Task: estimate the OFR2 result for HfNb2Si2C5 [R3m] ((0001)-plane biaxial strain: -4.5%).
Answer: average DOS within approximately ±0.2 eV of the Fermi level 0.431 states/eV per atom

Q: What does SevenNet-l3i5 (machine-learned potential) give for Ta [Pm-3n]?
A: The longitudinal wave speed c_L in a polycrystal is 3.770 km/s, the polycrystalline transverse sound velocity is 1.536 km/s and the elastic Debye temperature θ_D is 195.0 K.
Experiment gives Ta (Im-3m) a transverse speed of sound of 2036 m/s (293 K) and a Debye temperature of 240 K (calorimetric, limit at 0 K). Experiment gives Ta (bcc, Im-3m) a longitudinal speed of sound of 4100 m/s, or 4.1 km/s.